Task: estimate the r2SCAN meta-GGA result for PtRhTe2 [Amm2].
Answer: 5p-projected electron count per Te site in the occupied bands 4.0 and mean energy of the filled tellurium 5p states measured from the Fermi level -4.29 eV